{"formula": "1T-SnS2", "case": "ε_biax = -1% in the (0001) plane", "xc": "PBE+D3(BJ)", "strain energy [meV/atom]": 2.224, "average in-plane normal stress (+ tensile, − compressive) [GPa]": -1.517}
{"formula": "PtRu11", "sg": "No. 25", "case": "uniaxial [100] strain of +1.5%, laterally clamped", "xc": "PET-OMat-S (machine-learned potential)", "strain energy [meV/atom]": 4.829, "stress along the uniaxial loading direction (positive for tension) [GPa]": 7.212}
{"formula": "Mg3Ti2O7", "sg": "Cmc21", "case": "+2.4% biaxial strain in the (001) plane, other dimensions held", "xc": "rigid-ion Morse (force field)", "strain energy [meV/atom]": 13.43, "average in-plane normal stress (+ tensile, − compressive) [GPa]": 8.264}
{"formula": "ordered Si0.375Ge0.625", "sg": "No. 8", "case": "ε_biax = +1.5% in the (001) plane", "xc": "r2SCAN", "strain energy [meV/atom]": 4.964, "average in-plane normal stress (+ tensile, − compressive) [GPa]": 2.512}
{"formula": "Li2TaNbO6", "sg": "R3", "case": "+0.5% biaxial strain in the (11-20) plane", "xc": "PBE", "strain energy [meV/atom]": 0.301, "average in-plane normal stress (+ tensile, − compressive) [GPa]": 1.214}
{"formula": "cubic perovskite TiBaO3", "case": "ε_biax = -2.4% in the (001) plane", "xc": "rigid-ion Morse (force field)", "strain energy [meV/atom]": 10.42, "average in-plane normal stress (+ tensile, − compressive) [GPa]": -5.633}
{"formula": "AlIrRuTi", "sg": "No. 99", "case": "under uniaxial strain of +1% in the [110] direction", "xc": "PBE", "strain energy [meV/atom]": 1.272, "stress along the uniaxial loading direction (positive for tension) [GPa]": 2.929}
{"formula": "Ti2NbHfO8", "sg": "No. 8", "case": "ε_biax = +1.5% in the (001) plane", "xc": "SevenNet-l3i5 (machine-learned potential)", "strain energy [meV/atom]": 5.013, "average in-plane normal stress (+ tensile, − compressive) [GPa]": 3.889}
{"formula": "InAl5N5Sb", "sg": "P3m1", "case": "+2% biaxial strain in the (0001) plane, other dimensions held", "xc": "MACE-MPA-0 (machine-learned potential)", "strain energy [meV/atom]": 10.82, "average in-plane normal stress (+ tensile, − compressive) [GPa]": 6.117}
{"formula": "Ge3Si3N8", "sg": "R3", "case": "+2.25% biaxial strain in the (0001) plane", "xc": "PBE", "strain energy [meV/atom]": 16.15, "average in-plane normal stress (+ tensile, − compressive) [GPa]": 10.54}
{"formula": "cubic perovskite TiLaO3", "case": "ε_biax = +1.2% in the (001) plane", "xc": "PET-MAD-S 1.6 (machine-learned potential)", "strain energy [meV/atom]": 3.576, "average in-plane normal stress (+ tensile, − compressive) [GPa]": 3.890}
{"formula": "SiO2", "sg": "P6222", "case": "+4.5% uniaxial strain along [1-100], other dimensions held", "xc": "PBEsol", "strain energy [meV/atom]": 16.44, "stress along the uniaxial loading direction (positive for tension) [GPa]": 8.648}
{"formula": "ordered In0.75Ga0.25Se0.5S0.5", "sg": "No. 160", "case": "ε_biax = -1.5% in the (0001) plane", "xc": "PET-OMat-S+D3(BJ) (machine-learned potential)", "strain energy [meV/atom]": 3.378, "average in-plane normal stress (+ tensile, − compressive) [GPa]": -1.448}
{"formula": "ordered Sn0.125Si0.875", "sg": "No. 215", "case": "under uniaxial strain of +1% in the [110] direction", "xc": "GFN1-xTB (tight binding)", "strain energy [meV/atom]": 0.735, "stress along the uniaxial loading direction (positive for tension) [GPa]": 1.038}
{"formula": "ordered W0.5Mo0.5Se2", "sg": "No. 187", "case": "+4.5% (0001) biaxial strain, out-of-plane dimension fixed", "xc": "PET-OMat-S+D3(BJ) (machine-learned potential)", "strain energy [meV/atom]": 52.55, "average in-plane normal stress (+ tensile, − compressive) [GPa]": 8.662}
{"formula": "WHfS4", "sg": "P-6m2", "case": "+1.6% biaxial strain in the (0001) plane, other dimensions held", "xc": "rev-vdW-DF2", "strain energy [meV/atom]": 7.103, "average in-plane normal stress (+ tensile, − compressive) [GPa]": 3.675}
{"formula": "ordered In0.5Ga0.5Sb", "sg": "No. 156", "case": "under uniaxial strain of +2% in the [1-100] direction", "xc": "PET-MAD-S 1.6+D3(BJ) (machine-learned potential)", "strain energy [meV/atom]": 2.600, "stress along the uniaxial loading direction (positive for tension) [GPa]": 1.329}
{"formula": "Al7Pt3", "sg": "No. 229", "case": "ε_biax = -2% in the (110) plane", "xc": "LDA", "remark": "doubtful", "strain energy [meV/atom]": 8.089}
{"formula": "Mg3Zn5S7Se", "sg": "P3m1", "case": "-1% biaxial strain in the (11-20) plane", "xc": "PET-OMat-S (machine-learned potential)", "strain energy [meV/atom]": 1.462, "average in-plane normal stress (+ tensile, − compressive) [GPa]": -1.061}
{"formula": "ordered SrHf0.5Ti0.5O3", "sg": "No. 87", "case": "ε_biax = +1.5% in the (001) plane", "xc": "MACE-MPA-0 (machine-learned potential)", "strain energy [meV/atom]": 5.202, "average in-plane normal stress (+ tensile, − compressive) [GPa]": 4.166}
{"formula": "Ti2CaPbO6", "sg": "No. 160", "case": "-3% (0001) biaxial strain, out-of-plane dimension fixed", "xc": "PBEsol", "strain energy [meV/atom]": 29.33, "average in-plane normal stress (+ tensile, − compressive) [GPa]": -13.69}
{"formula": "ZnBe3O3Se", "sg": "No. 6", "case": "under uniaxial strain of +1.5% in the [100] direction", "xc": "PBEsol", "strain energy [meV/atom]": 0.995, "stress along the uniaxial loading direction (positive for tension) [GPa]": 2.073}
{"formula": "Zn2As3I", "sg": "No. 15", "case": "under uniaxial strain of +1.5% in the [010] direction", "xc": "PBE", "strain energy [meV/atom]": 0.928, "stress along the uniaxial loading direction (positive for tension) [GPa]": 0.891}
{"formula": "In4N3As", "sg": "No. 38", "case": "ε_biax = +1% in the (010) plane", "xc": "GFN1-xTB (tight binding)", "strain energy [meV/atom]": 1.109, "average in-plane normal stress (+ tensile, − compressive) [GPa]": 0.915}
{"formula": "NbFeBa2O6", "sg": "No. 123", "case": "ε_biax = -1.5% in the (001) plane", "xc": "LDA+U", "remark": "not the ground state; doubtful", "strain energy [meV/atom]": 7.300, "average in-plane normal stress (+ tensile, − compressive) [GPa]": -5.839}
{"formula": "Sn2GeSiO8", "sg": "P2/m", "case": "+4.5% biaxial strain in the (001) plane, other dimensions held", "xc": "rigid-ion Morse (force field)", "strain energy [meV/atom]": 68.09, "average in-plane normal stress (+ tensile, − compressive) [GPa]": 21.10}
{"formula": "ordered CuZnAs0.25P0.75", "sg": "No. 215", "case": "ε_biax = -1.5% in the (001) plane", "xc": "r2SCAN+rVV10", "remark": "doubtful", "strain energy [meV/atom]": 2.306}
{"formula": "Cd2K3Cl7", "sg": "No. 139", "case": "-2.25% (100) biaxial strain, out-of-plane dimension fixed", "xc": "MACE-MPA-0 (machine-learned potential)", "strain energy [meV/atom]": 5.247, "average in-plane normal stress (+ tensile, − compressive) [GPa]": -1.298}
{"formula": "WMo3S6Te2", "sg": "Imm2", "case": "-1.5% biaxial strain in the (010) plane", "xc": "PET-OMAD-S+D3(BJ) (machine-learned potential)", "strain energy [meV/atom]": 5.988, "average in-plane normal stress (+ tensile, − compressive) [GPa]": -3.714}
{"formula": "GeBr4", "sg": "No. 14", "case": "+4.5% (001) biaxial strain, out-of-plane dimension fixed", "xc": "r2SCAN+D3(BJ)", "strain energy [meV/atom]": 5.117, "average in-plane normal stress (+ tensile, − compressive) [GPa]": 0.505}
{"formula": "ordered Ge0.5Si0.5O2", "sg": "No. 173", "case": "-3% (0001) biaxial strain, out-of-plane dimension fixed", "xc": "CHGNet 0.3.0+D3(BJ) (machine-learned potential)", "strain energy [meV/atom]": 8.103, "average in-plane normal stress (+ tensile, − compressive) [GPa]": -2.975}
{"formula": "PbGeSSe", "sg": "No. 26", "case": "ε_biax = -1.5% in the (010) plane", "xc": "PBEsol", "strain energy [meV/atom]": 2.577, "average in-plane normal stress (+ tensile, − compressive) [GPa]": -1.119, "directional harmonic mean hole mass ⟨1/mh*⟩⁻¹ [m0]": 2.824}